DFT results

* F-43m YNiSb(100) on F-43m SiC(100), fit 2: r2SCAN+rVV10 with HSE06 band edges valence-band offset (YNiSb minus SiC) 1.76 eV, conduction-band offset (YNiSb minus SiC) -0.0645 eV
* Ba₃P₁₄(010) [P2₁/c]/CuInS₂(110) [I4̄2d] interface: r2SCAN+rVV10 with HSE06 band edges valence-band offset (Ba₃P₁₄ minus CuInS₂) -1.14 eV, conduction-band offset (Ba₃P₁₄ minus CuInS₂) 0.103 eV
* GaP(110) [F4̄3m]/CuInS₂(110) [I4̄2d] interface: r2SCAN+rVV10 with HSE06 band edges valence-band offset (GaP minus CuInS₂) 0.0502 eV, conduction-band offset (GaP minus CuInS₂) 1.07 eV
* R-3m NaHF2(01-12) on P3221 SiO2(01-11): r2SCAN+rVV10 with HSE06 band edges valence-band offset (NaHF₂ minus SiO₂) -0.745 eV, conduction-band offset (NaHF₂ minus SiO₂) 0.802 eV
* Si₂CN₄(100) [Aea2]/RuSi(110) [P2₁3] interface, coincidence cell 2: r2SCAN+rVV10 with HSE06 band edges valence-band offset (Si₂CN₄ minus RuSi) -2.20 eV, conduction-band offset (Si₂CN₄ minus RuSi) 2.87 eV
* Rb₂PtS₂(001) [Immm]/In₂O₃(100) [Ia3̄] interface: r2SCAN+rVV10 with HSE06 band edges valence-band offset (Rb₂PtS₂ minus In₂O₃) 2.19 eV, conduction-band offset (Rb₂PtS₂ minus In₂O₃) 2.00 eV
* F-43m BN(100) on I4/mcm Ba3SiO5(001): r2SCAN+rVV10 with HSE06 band edges valence-band offset (BN minus Ba₃SiO₅) -1.41 eV, conduction-band offset (BN minus Ba₃SiO₅) -0.552 eV
* BaZrN₂(001) [P4/nmm]/GaAs(100) [F4̄3m] interface: r2SCAN+rVV10 with HSE06 band edges valence-band offset (BaZrN₂ minus GaAs) -0.773 eV, conduction-band offset (BaZrN₂ minus GaAs) -0.0957 eV